With DFT (r2SCAN), we obtain for the (100) surface of LaMoO3 [Pnma] a surface energy of 1.44 J/m2.
Calculations on the (011) facet of KLi4Ba3H11 [P2_12_12_1] with DFT (r2SCAN) yield a surface energy of 0.51 J/m2.
Calculations on the (001) surface of MgMo3Co4Ge4 [I-42m] (no spin) with r2SCAN+rVV10 (remark: may be polar) yield a surface energy of 2.75 J/m2.
Calculations on the (100) facet of Ru2OBr2Cl4 [Cm] with r2SCAN+rVV10 (remark: may be polar) yield a surface energy of 0.15 J/m2.